{"compound": "cubic ScTi₃N₄", "space_group": "Pm-3m", "method": "PBE", "cell parameter a [Å]": 4.311, "density ρ [g/cc]": 5.069, "⟨dNN⟩ [Å]": 2.155}